First-principles data

Q: What does r2SCANh give for zinc silicon phosphide [Pna2_1]?
A: The onset energy of strong light absorption (abs. coeff. 10/μm) is 3.455 eV, the optical reflectivity at a wavelength of 589 nm is 27.54 %, the n(589 nm) is 3.209, the extinction coefficient at 589 nm is 0.000, the n(193 nm) is 2.192 and the extinction coefficient at 193 nm is 2.840.
Measurements on ZnSiP2 (I-42d) find a refractive index of 3.06 (at 900 nm, in the basal plane, 300 K).

Q: What does rVV10 give for Ge2H7N3O2 [P-1]?
A: The volume per atom is 11 Å³ per atom.

Task: estimate the CAM-B3LYP result for CsVAs2O7 [C2] (+4.5% (010) biaxial strain).
Answer: theoretical VBM–CBM gap 6.7 eV

Q: What does PET-MAD-S 1.6 (machine-learned potential) give for Ba2AgAuIn [Imm2]?
A: The energy relative to the Pmmm ordering is 0.826 meV per atom.